First-principles data

MgCd4Te5 in I-4m2, (1110) surface, ending in MgCd4Te5 over MgCd4Te5, from the bulk band edges by hybrid DFT (HSE06) => IP 5.85 eV
Cr0.5Fe0.5B4 in Pnnm, no. 58, randomly mixed alloy by DFT (r2SCAN) => volume per atom 7.2 Å³/atom
güggenite (Cu2MgO3), (100) facet, terminated by Cu2MgO3 over Cu2MgO3 by DFT (r2SCAN) => calculated E_g(surface) 0.79 eV
Cu2GaAlTe4 in I-4, (101) surface, ending in Te over Ga, from the bulk band edges by hybrid DFT (HSE06) => E_vac − E_CBM 3.68 eV